r²SCAN gives Rh2ZrGe (space group Cmcm) a real part of the dielectric function at 633 nm of 5.7 and an ε2 at 633 nm of 20.